Computed values

Within r²SCAN, an O atom (bonded to 1 In, 1 Ga and 2 Zn; 3.11 Å from the defect) at two interstitial H from a split H2 (charge 0; as one H on metal and a hydroxyl; the metals nearest to either H are In at 1.9 Å, Zn at 2.4 Å, Zn at 2.4 Å, Zn at 2.5 Å and Zn at 2.5 Å) in amorphous multicomponent oxide with In, Ga and Zn cations in a mole ratio of 2:1:2 (remark: such values missed their lab check; a learned potential made the glass) is found to have a quadrupole coupling C_Q of ¹⁷O of 1.37 MHz and a field-gradient asymmetry η of 0.75.